Computed values

[GGA-PBEsol] intermetallic CoPtNi3Al5 (I4mm, no. 107), biaxially strained by -1.5% in the (001) plane: density of states N(E) averaged over approximately EF ± 0.4 eV = 0.488 states/eV per atom, strain energy Es = 2.376 meV atom⁻¹, average in-plane normal stress (+ tensile, − compressive) = -2.120 GPa
[rev-vdW-DF2] HfZr3S4Se4 (P3m1, no. 156): average volume per atom = 23.7 Å^3/atom
[PET-OMat-S (machine-learned potential)] SbAlF6 (R-3): elastic constant C44 = 35.84 GPa, Voigt-Reuss-Hill Poisson ratio ν_VRH = 0.057, polycrystalline longitudinal sound velocity = 3.679 km/s, transverse sound velocity vt of the polycrystalline aggregate = 2.521 km/s, θD from the mean sound velocity = 331.3 K
[GGA-PBEsol] gamma-magnesium orthogermanate, at the lattice parameters of Mg2SiO4: lowest optical-branch frequency at the BZ center (negative for an imaginary mode) = 214.5 cm^-1, relative permittivity εr (electronic contribution, averaged over directions) = 3.298, direction-averaged n(0) = 1.816, Δn (ne − no) = 0.000; vs expt.: unstrained Mg2GeO4 (spinel, Fd-3m): refractive index 1.768 (at 589 nm)